Simulation summary

According to HSE06 on r2SCAN geometries, an In atom (bonded to 6 O; 3.76 Å from the defect) at an O vacancy holding one H (charge +1; as H on metal; the missing O was bonded to 3 Ga; nearest metals Ga at 1.9 Å, Ga at 2.1 Å, Ga at 2.4 Å, Ga at 3.4 Å and Ga at 3.6 Å) in a-InGaO (In:Ga = 1:5) (remark: such values missed their lab check, which had only other elements; a learned potential made the glass; includes a lasting rearrangement of the glass) has a ¹¹⁵In NMR quadrupolar coupling parameter C_Q of -140 MHz.